## (010) F4MgZn surface in Cmmm, No. 65, 13.5 Å thick
GGA-PBE results
ionization energy: 8.13 eV

## (11-20) Cd4S3Se surface in P3m1, No. 156, 10.6 Å thick
HSE06@PBE results
ionization energy: 6.53 eV

## wurtzite GaP in P63mc, neutral P interstitial, 36-atom cell, Ga-rich
GGA-PBEsol results
defect formation energy: 4.06 eV

## PtCuAl4 in I422, (100) surface, 12.3 Å film
GGA-PBE results
E_surf: 1.34 J m-2

## AlSe in C2/m, No. 12, isolated sheet, 1 layer thick
DFT-LDA results
CBM depth below vacuum: 3.81 eV

## (11-20) InLiTe2 surface in P3m1, No. 156, 4.6 Å thick
GGA-PBE results
E_surf: 0.17 J m-2

## Al3Ga2InSe5Te, isolated sheet
PBE+D4 results
remark: doubtful
CBM depth below vacuum: 3.76 eV

## Cd2S3Zn in F222, No. 22
GGA-PBEsol results
V/N: 22.8 Å^3/atom

## C4Hf3Zr in Cmmm, No. 65, neutral carbon vacancy (next to 4 Hf and 2 Zr), supercell size: 32 atoms
vdW-DF-C09 results
density of electronic states g(E) within roughly 0.4 eV on either side of the Fermi level: 0.178 states/eV per atom

## YAlO3 in R-3c, (11-20) surface, 7.9 Å film
GGA-PBEsol results
⟨dNN⟩: 1.928 Å
z_max − z_min of the slab's atomic positions: 7.130 Å
closest atom–atom distance: 1.821 Å

## CuAlCr4S8 in I-4m2, Co substituting for Cr, 1 in 8
r²SCAN results
remark: doubtful: it includes the strain energy of another functional's geometry
ΔE_sub: 1.67 eV

## (110) NbRu2Ti surface in P4/mmm, No. 123, 6.6 Å thick
DFT-LDA results
remark: doubtful
density of electronic states g(E) within roughly 0.2 eV on either side of the Fermi level: 0.804 states/eV per atom

## N2TiZr in R-3m, No. 166, tin at the titanium position, site fraction 1/7
GGA-PBEsol results
remark: doubtful: it includes the strain energy of another functional's geometry
ΔE_sub: 6.51 eV

## Hg2ZnSeTe2 in I-4m2, (100) surface, 4.5 Å film
GGA-PBE results
ionization energy: 5.18 eV

## (11-20) C2MoSi surface in P3m1, No. 156, 4.6 Å thick
r²SCAN results
E_vac − EF: 4.62 eV

## α-AlNaO2, neutral aluminum vacancy, biaxial ε∥ = +1.2%, (0001) plane in the ordered lattice's basis, cell size 28 atoms
DFT-LDA results
calculated largest energy gap near the Fermi level: 4.233 eV
calculated ε(lowest unoccupied) − ε(highest occupied): 0.000 eV

## MoSi6W2, thin (001)-oriented layer, film thickness ca. 10 Å, Miller indices {100} in the underlying tetragonal lattice, Ta substitution at the outermost W positions
GGA-PBE results
density of electronic states g(E) within roughly 0.2 eV on either side of the Fermi level: 0.457 states/eV per atom

## (11-20) PbSe2Sn surface in R-3m, No. 166, 4.3 Å thick
revTPSS results
CBM depth below vacuum: 3.31 eV

## 1T-CrTe2, isolated sheet, 3 layers thick
vdW-DF-C09 results
calculated band gap: 0.00 eV

## (111) HfRh3 surface in Pm-3m, No. 221, 4.5 Å thick
GGA-PBE results
E_surf: 2.07 J m-2

## GeSbScTe4 in R3m, No. 160, tin at the antimony position, site fraction 1/4
r2SCAN+rVV10 results
cell length a: 4.152 Å
c-axis length: 42.31 Å
average bond length at the dopant site (6 nearest neighbors): 3.125 Å
ΔV_atom/V_atom: -0.166 %

## InN2Sc in Amm2, No. 38, neutral indium vacancy (site 3 of 3), supercell size: 24 atoms
GGA-PBE results
remark: doubtful
total spin magnetic moment of the cell: 0.286 μ_B
largest on-site spin moment: 0.051 μ_B

## (110) beta1-NiZn surface in P4/mmm, No. 123, 9.4 Å thick
GGA-PBEsol results
E_surf: 1.93 J m-2

## AlSe2Te2V in Pm, No. 6, isolated sheet, 1 layer thick
DFT-LDA results
remark: doubtful
E_vac − EF: 5.36 eV

## Al4P2AsSb in R3m, (11-20) surface, 4.1 Å film
PET-MAD-S 1.6 (machine-learned potential) results
E_surf: 0.62 J m-2

## (100) NiPd surface in Pmmn, No. 59, 8.1 Å thick
GGA-PBE results
⟨dNN⟩: 2.484 Å
z_max − z_min of the slab's atomic positions: 6.807 Å
closest atom–atom distance: 2.431 Å

## Al3InO6 in R3, No. 146
MACE-MPA-0 (machine-learned potential) results
Voigt–Reuss–Hill shear modulus: 109.0 GPa
Hill Young's modulus EH: 277.2 GPa
elastic stiffness constant C11: 382.7 GPa
elastic stiffness constant C12: 153.5 GPa
elastic stiffness constant C13: 105.4 GPa
elastic stiffness constant C33: 338.7 GPa

## tetragonal OPb, isolated sheet, 2 layers thick
rev-vdW-DF2 results
ionization energy: 4.52 eV

## cubic K2PtBr6 in Fm-3m, (111) surface, 11.5 Å film
GGA-PBE results
E_surf: 0.06 J m-2

## zinc-blende SiGe in F-43m, neutral Si-on-Ge antisite, 32-atom cell, Ge-rich
GGA-PBE results
remark: doubtful: it includes the strain energy of another functional's geometry
defect formation energy: -0.18 eV

## Li2NbO6Sb in Amm2, No. 38
PW91 results
remark: doubtful: it includes the strain energy of another functional's geometry
formation energy per atom: -1.85 eV atom⁻¹

## AsGa3P2 in P3m1, No. 156
HSE06@PBE results
calculated band gap: 2.04 eV